- indium(III) arsenide, nitrogen at the arsenic position, neutral charge state: HSE06 on-site force constant of N (in any direction) 10.3 eV/Å²
- substitutional F at the O site in a-InGaZnO with In:Ga:Zn = 10:1:1, O site, original bond lengths 1.87 Å (Ga), 2.19 Å (In), 2.31 Å (In), Fermi energy at the CBM, relative to ½F2 and ½O2: DD-PBE0 (remark: a learned potential made the glass; not checked against measurements; one site in one model) formation energy (charge +1) -1.07 eV
- h-BN-like Al0.83Sc0.17N with 8.33% Y substitution on the cation sublattice, layers constrained to be planar, no applied stress, one SQS realization with cell contents Al36Sc8Y4N48: PBEsol (remark: not checked against measurements) lattice constant a 3.425 Å, lattice constant c 4.304 Å
- α-cristobalite SiO2(101) with 4.9 single silanols per nm², band of the O-H stretch of weakly hydrogen-bonded OH bonded to Si (one mode per cell) at the reacting site after the step O-H* + SiH3(NiPr2) → O-SiH3* + HNiPr2, 1.6 nm² cell: rev-vdW-DF2 (remark: such values missed their lab check in r2SCAN+rVV10; the product may have lower forms) harmonic wavenumber 3617 cm-1
- CH2NH* → CHNH* + H* on Ir(111): rev-vdW-DF2 (remark: this method missed its lab check; the saddle has no imaginary mode on a rigid slab) activation barrier from the adsorbed reactant 0.71 eV, energy of the transition state relative to the gas-phase reactant -1.20 eV
- low-density amorphous InGaZnO4 (5.53 g/cm³), Ga atom (bonded to 4 O; to 5 O without the defect; 2.48 Å from the defect) at an O vacancy (charge 0; the missing O was bonded to 2 In and 2 Ga; nearest metals Ga at 1.7 Å, In at 1.8 Å, In at 2.4 Å, Ga at 2.5 Å and In at 3.3 Å): r2SCAN (remark: such values missed their lab check; a learned potential made the glass) quadrupole coupling C_Q of ⁷¹Ga 13.9 MHz, field-gradient asymmetry η 0.48
- the gas-phase protolysis GeCl4 + N2H4 → GeCl3NHNH2 + HCl: ωB97X-D3(BJ) activation entropy at 298 K and 1 bar (from separated reactants, singlet path) -153.5 J/(mol K), zero-point contribution to the activation enthalpy (from separated reactants, singlet path) -0.9 kJ/mol
- amorphous Ga-Zn mixed oxide with a molar Ga-to-Zn ratio of 2:1, Ga atom (bonded to 4 O at 1.83 to 1.92 Å) (the lower in coupling of 2 such), sample 1, generated by quenching, no defect introduced: HSE06 on r²SCAN geometries (remark: such values missed their lab check; a learned potential made the glass) quadrupole coupling C_Q of ⁷¹Ga 14.8 MHz